DFT results

1. Ca$_2$Ti$_2$SnO$_8$ (space group #12), (100) facet, 10.4 Å thick film: PBEsol VBM depth below vacuum 3.86 eV
2. TeAsCl, sheet: r2SCAN (remark: doubtful) VBM depth below vacuum 5.50 eV
3. VGe$_2$O$_6$ (space group #15), (001) facet, 5.2 Å thick film: PBEsol VBM depth below vacuum 5.76 eV
4. (10-10)-oriented RbLi2SbBr6 surface (space group #148), 7.9 Å film: HISS+SOC VBM depth below vacuum 7.08 eV